DFT results

Compound; Symmetry; Case; Functional; Remark; Result
slab model of the orthorhombic Pca21 Hf0.5Zr0.5O2 (111) surface (free-standing, 3 cation layers); -; c-axis polarization, plane-by-plane Hf/Zr alternation, 1×2 surface supercell, 1 extra O²⁻ on the positive surface and as many missing from the negative surface per 91 Å²; r2SCAN+rVV10; "not checked against measurements; the k-mesh can miss a band edge"; "electron affinity of the P+ face measured from the bulk E_C 2.77 eV; bulk-referenced electron affinity (negative polarization face) 2.61 eV"
pseudomorphic Ru/Re(0001); -; -; RPBE; the same calculation in r2SCAN+rVV10 missed its lab check on wetting; "ΔE per atom for adding monolayer 1 from unstrained bulk metal (< 0 for wetting) -0.34 eV; layer 2 addition energy per atom, relative to the equilibrium bulk metal 0.28 eV; layer 3 addition energy per atom, relative to the equilibrium bulk metal 0.01 eV; surface energy change Δγ at 1 ML, with the film metal referenced to its bulk -0.80 J m⁻²; mean adatom binding energy in the first ML, gas-phase atom reference (positive = bound) 6.31 eV; energy per atom to bury the first monolayer beneath the top substrate layer 0.31 eV"
amorphous SiO2 with one OH group per six Si atoms (Si36O75H6 model); -; one CH4 molecule, at the top of the barrier for crossing a ring of 7 Si and 7 O at one periodic cell's bottleneck, centred 2.1 Å from the nearest atom of the undisturbed structure, closest gas–glass contact H–O 2.04 Å; r2SCAN+rVV10; "the glass is a bond-switching model; counted from a lower form of the glass; a lower path may be missing"; "13th highest guest harmonic frequency in the frozen-host approximation 350 1/cm; 14th highest guest harmonic frequency in the frozen-host approximation 290 1/cm"
monoclinic HfO2; P21/c; F on O's site next to interstitial F, charge -1, spin 1/2, on the O site with 3 Hf at a mean 2.08 Å, about C1 symmetry, nucleus: Hf with 6 O at 2.12 to 2.23 Å and 2 F at 2.30 to 2.65 Å, with the most spin; r2SCAN on HSE06 geometries; -; N↑ − N↓ in the atom's Voronoi cell 0.284 electrons
fivefold site of ScF3(100); -; reaction Sc(acac)* + 2 F* → Sc vacancy + ScF2(acac)(g) at a top Sc atom (originally bonded to 5 F), cell area 1.62 nm²; rev-vdW-DF2//r2SCAN+rVV10; "not checked against measurements; the vacancy's form may be peculiar to r2SCAN+rVV10"; ΔE_des of the etch product 4.96 eV
gas-phase reaction In(NMe2)3 + H2O → In(NMe2)2(OH) + HNMe2; -; -; transition-state theory on ωB97M-V//PBE0-D3(BJ); "not checked against measurements; the saddle lies below the separated products; the reactants first form a complex; the barrier from the reactants' complex may be much higher"; "log10 of the rate per molecule in s⁻¹ at a co-reactant partial pressure of 100 Pa and 200 °C 6.8; log10 of the rate per molecule in s⁻¹ at a co-reactant partial pressure of 100 Pa and 300 °C 6.1; log10 of the rate per molecule in s⁻¹ at a co-reactant partial pressure of 100 Pa and 400 °C 5.5"
unimolecular decomposition of CHFI(g) to CHI(g) and F(g); -; -; r2SCAN-D4//ωB97X-D3(BJ); "not checked against measurements; a ground state's spin is unsure"; BDE at 0 K 5.12 eV
one boron atom replacing a host atom 3.4 Å beneath the (100) face of ferromagnetic nickel; -; -; rev-vdW-DF2; this method missed its lab check on pure metals; "formation energy of substitutional B on the Ni site relative to BH3(g) − 3/2 H2(g) and ferromagnetic Ni(s) -0.41 eV; segregation energy relative to the equivalent site 5.2 Å below the surface (negative if this site is favored) 0.03 eV"
BuSH adsorbed on Ru(0001), with a full layer of H in fcc hollows; -; intact molecule, surface coverage 0.99 nm^-2; r2SCAN+rVV10; not checked against measurements; electronic adsorption energy ΔE_ads, exothermic negative -0.65 eV
the gas-phase ion-pair formation e⁻ + SiEt(OMe)2 → Si(OMe)2⁺ + C2H5⁻ + e⁻; -; -; CCSD(T)//ωB97X-D3(BJ); not checked against measurements; 0 K thermochemical threshold energy 10.32 eV
amorphous indium gallium zinc oxide with an atomic ratio of In:Ga:Zn = 2:1:1; -; "O atom (bonded to 2 Ga and 1 Zn; 3.89 Å from the defect) at interstitial H (charge +1; as a hydroxyl; nearest metals Zn at 2.3 Å, Ga at 2.4 Å, Zn at 2.9 Å, Zn at 3.0 Å and In at 3.0 Å)"; DFT (r2SCAN); "such values missed their lab check; a learned potential made the glass; the structure isn't a minimum in HSE06"; "¹⁷O quadrupolar coupling constant C_Q 4.86 MHz; electric field gradient asymmetry parameter 0.13"
amorphous ternary oxide containing indium and zinc in a mole ratio of 1 to 3; -; O atom (neighbours Zn at 1.99 Å (which has 3 O), Zn at 2.02 Å (4 O), In at 2.13 Å (6 O), In at 2.30 Å (6 O)), melt-quench model no. 4, without defects; HSE06 ΔSCF on r2SCAN geometries; "not checked against measurements; a learned potential made the glass"; ΔE_B(O 1s) with respect to the pristine-film O average 0.41 eV